Simulation summary

| crystal | symmetry | case | theory | remark | result | observed |
|---|---|---|---|---|---|---|
| trigonal Ru-Ag-Cu compound RuAg2Cu3 | P3m1 | +2.4% biaxial strain in the (0001) plane | r2SCAN-L | doubtful | largest on-site spin moment 0.994 Bohr magnetons | - |
| tetragonal Pt-Ag-Au compound Pt6AgAu | P4/mmm | - | DFT-PBEsol | - | mean density of states in a window of roughly ±0.2 eV centred on EF 0.935 states/eV per atom | - |
| C4H10N2S4 | P21/c | at 2 GPa | vdW-DF-cx | doubtful: the gap is so narrow that the bands may be crossed or inverted | computed energy gap 0.11 eV | - |
| cubic La6GdSe8 (lanthanum gadolinium selenide) | Fm-3m | - | PBEsol+U | - | spin polarisation in the vicinity of the Fermi level 6.35 %; largest on-site spin moment 6.937 Bohr magnetons | - |
| Mn4FeIr3 | I4/mmm | - | rev-vdW-DF2 | - | magnetization M 1.84 μB/atom | - |
| orthorhombic HfMoWN3 (hafnium molybdenum tungsten nitride) | Imm2 | at 5 GPa | SOGGA | - | mean density of states in a window of roughly ±0.2 eV centred on EF 0.525 states/eV per atom | - |
| rhombohedral LiOsBi2O6 (lithium osmium bismuth oxide) | R3 | - | SevenNet-0 (machine-learned potential) | - | formation enthalpy -1.30 eV/atom | - |
| monoclinic Ni5Ge (nickel germanide) | C2/m | - | PBEsol+DMFT | - | maximum long-time d-shell magnetic moment in the paramagnetic phase 0.225 Bohr magnetons; largest instantaneous d-shell moment m_inst 1.025 Bohr magnetons; m*/m_band 1.793 | - |
| PbMoO4 | I41/amd | - | DFT-PBEsol | - | bulk elastic modulus 69 GPa | PbMoO4 (I41/a): bulk modulus = 72 GPa |
| orthorhombic Ta-Co-Ni compound Ta4Co3Ni | Amm2 | - | DFT (r2SCAN) | - | mean density of states in a window of roughly ±0.2 eV centred on EF 0.827 states/eV per atom | - |
| ScPb2TaO6 | P21/c | at 6 GPa | hybrid DFT (HSE06) | - | density ρ 9.470 g/cm^3; avg. NN distance rNN 2.099 angstrom; minimum distance from Pb to any other atom 2.532 angstrom | - |
| tetragonal MgGa2Te4 (magnesium gallium telluride) | I422 | at 6 GPa | DFT (LDA) | - | atomic volume 25.0 Å3/atom | - |